InTi<sub>2</sub>Si [P4/mmm, no. 123] / DFT (PBEsol) / ΔH<sub>f</sub> -0.4 eV/atom